{"formula": "(101)-oriented α-cristobalite SiO2 with a single-silanol surface concentration of 4.9 × 10¹⁴ cm⁻²", "case": "C atom (in CH3Cl2HfO; bonded to 3 H and O) of the adsorbed product of the step O-HfCl3* + MeOH → O-HfCl2(OMe)* + HCl (earlier: HfCl4 binds at O-H and loses Cl as HCl), coverage = 0.61/nm2", "xc": "PBEsol ΔSCF on r²SCAN+rVV10 geometries", "remark": "its lab check passed, but had no case like this; the product may have lower forms", "core-level C 1s binding energy (from the vacuum level of the adsorbate-free surface, calibrated to one measured line) [eV]": 291.91}